First-principles data

HSE06 hybrid DFT gives Ac₃AgHfS₇ (P6₃) a total magnetic moment per atom of 0.00 Bohr magnetons per atom. r2SCAN meta-GGA predicts that TaIr₇ (P4/mmm) has a heat of formation of -0.30 eV per atom. r2SCAN meta-GGA predicts that Ba₂TaWO₆ (Fm3̄m) has a heat of formation of -2.89 eV per atom. r2SCAN meta-GGA gives ScTh₂PS₄ (Pmc2₁) a mean atomic volume of 22.1 Å³/atom.